Calculations on Sr₂Ir₃AuGa₄ (C222) with r2SCAN meta-GGA yield an a-axis lattice constant of 6.083 Å, a cell length b of 6.122 Å and a c-axis lattice parameter of 10.43 Å.

With r2SCAN meta-GGA, we obtain for PtBiSb (P2₁3) an a-axis lattice constant of 6.637 Å, a mass density of 11.95 g/cm^3, a mean nearest-neighbour (NN) spacing of 2.731 Å and a minimum distance between any two atoms of 2.693 Å.